First-principles data

We ran r2SCAN meta-GGA on Sr2Rh3AgSb4 (P-4m2, #115) and found that its unscreened plasma energy of free electrons is 4.22 eV, its least unscreened plasma energy over polarisations is 3.16 eV, its lowest plasmon is 14.15 eV, its plasmonic quality −ε1/ε2 at 633 nm is 0.55, its sunlight absorbed by an opaque piece is 43 % and its daylight through a 10 nm film is 50 %.

When BaPt6Sb4 (I-42m, #121) is calculated with r2SCAN meta-GGA, the unscreened plasma energy of free electrons is 3.37 eV, the least unscreened plasma energy over polarisations is 3.16 eV, the lowest plasmon is 12.94 eV, the sunlight absorbed by an opaque piece is 43 %, the daylight through a 10 nm film is 27 % and the width of hyperbolic range is 0.00 eV.

When Sc5TiRh6 (Cmmm) is calculated with r2SCAN meta-GGA, the unscreened plasma energy of free electrons is 4.22 eV, the least unscreened plasma energy over polarisations is 4.00 eV, the lowest plasmon is 10.96 eV, the plasmonic quality −ε1/ε2 at 633 nm is 0.29, the sunlight absorbed by an opaque piece is 44 % and the daylight through a 10 nm film is 39 %.

When RhIrO4 (I41md) is calculated with r2SCAN meta-GGA, the unscreened plasma energy of free electrons is 3.25 eV, the least unscreened plasma energy over polarisations is 2.93 eV, the lowest plasmon is 8.19 eV, the sunlight absorbed by an opaque piece is 62 %, the daylight through a 10 nm film is 63 % and the width of hyperbolic range is 0.00 eV.

When Ca2Zn3Al5 (Ibam, #72) is calculated with r2SCAN meta-GGA, the unscreened plasma energy of free electrons is 4.79 eV, the least unscreened plasma energy over polarisations is 3.68 eV, the lowest plasmon is 13.16 eV, the sunlight absorbed by an opaque piece is 41 %, the daylight through a 10 nm film is 19 % and the width of hyperbolic range is 0.00 eV.

When YPt6Cu6 (Immm, #71) is calculated with r2SCAN meta-GGA, the unscreened plasma energy of free electrons is 4.02 eV, the least unscreened plasma energy over polarisations is 3.53 eV, the plasmonic quality −ε1/ε2 at 633 nm is 0.29, the sunlight absorbed by an opaque piece is 35 %, the daylight through a 10 nm film is 21 % and the width of hyperbolic range is 0.00 eV.

We ran r2SCAN meta-GGA on Hf5Sn2 (Cmcm, #63) and found that its unscreened plasma energy of free electrons is 2.96 eV, its least unscreened plasma energy over polarisations is 1.49 eV, its lowest plasmon is 16.32 eV, its sunlight absorbed by an opaque piece is 46 %, its daylight through a 10 nm film is 25 % and its width of hyperbolic range is 0.00 eV.

When Ba2PdO4 (I4/mmm, #139) is calculated with r2SCAN meta-GGA, the unscreened plasma energy of free electrons is 3.06 eV, the least unscreened plasma energy over polarisations is 0.50 eV, the lowest plasmon is 2.30 eV, the interband onset is 0.42 eV, the width of clear window above plasmon is 0.00 eV and the sunlight absorbed by an opaque piece is 66 %.

We ran r2SCAN meta-GGA on Ba3ZnIn2 (Cmmm, #65) and found that its unscreened plasma energy of free electrons is 3.86 eV, its least unscreened plasma energy over polarisations is 3.53 eV, its lowest plasmon is 8.65 eV, its plasmonic quality −ε1/ε2 at 633 nm is 0.55, its sunlight absorbed by an opaque piece is 37 % and its daylight through a 10 nm film is 33 %.

We ran r2SCAN meta-GGA on TaRh2Zn (I4/mmm, #139) and found that its unscreened plasma energy of free electrons is 4.26 eV, its least unscreened plasma energy over polarisations is 2.27 eV, its lowest plasmon is 15.93 eV, its sunlight absorbed by an opaque piece is 48 %, its daylight through a 10 nm film is 28 % and its width of hyperbolic range is 0.15 eV.

When Ca4AuGa (C2/c, #15) is calculated with r2SCAN meta-GGA, the unscreened plasma energy of free electrons is 2.58 eV, the least unscreened plasma energy over polarisations is 2.22 eV, the lowest plasmon is 10.32 eV, the plasmonic quality −ε1/ε2 at 633 nm is 0.84, the sunlight absorbed by an opaque piece is 35 % and the daylight through a 10 nm film is 44 %.

We ran r2SCAN+rVV10 on GaSn4Te5 (Immm) and found that its unscreened plasma energy of free electrons is 3.88 eV, its lowest plasmon is 14.93 eV, its plasmonic quality −ε1/ε2 at 633 nm is 0.50, its sunlight absorbed by an opaque piece is 35 %, its daylight through a 10 nm film is 13 % and its width of hyperbolic range is 0.00 eV.

We ran r2SCAN meta-GGA on Sm2Mn3Cu9P7 (P-6) and found that its unscreened plasma energy of free electrons is 1.15 eV, its least unscreened plasma energy over polarisations is 0.83 eV, its lowest plasmon is 17.37 eV, its sunlight absorbed by an opaque piece is 51 %, its daylight through a 10 nm film is 22 % and its width of hyperbolic range is 0.00 eV.

When TaMo4Si3 (I4/mcm, #140) is calculated with r2SCAN meta-GGA, the unscreened plasma energy of free electrons is 3.37 eV, the least unscreened plasma energy over polarisations is 2.99 eV, the lowest plasmon is 21.91 eV, the sunlight absorbed by an opaque piece is 39 %, the daylight through a 10 nm film is 20 % and the width of hyperbolic range is 0.00 eV.

When Y8PtSe4S3 (R-3m, #166) is calculated with r2SCAN meta-GGA, the unscreened plasma energy of free electrons is 2.63 eV, the lowest plasmon is 16.63 eV, the plasmonic quality −ε1/ε2 at 633 nm is 0.24, the sunlight absorbed by an opaque piece is 52 %, the daylight through a 10 nm film is 56 % and the width of hyperbolic range is 0.00 eV.

When Ca3Ag4In (P4/mmm, #123) is calculated with r2SCAN meta-GGA, the unscreened plasma energy of free electrons is 4.92 eV, the least unscreened plasma energy over polarisations is 4.62 eV, the lowest plasmon is 8.17 eV, the plasmonic quality −ε1/ε2 at 633 nm is 1.1, the sunlight absorbed by an opaque piece is 26 % and the daylight through a 10 nm film is 38 %.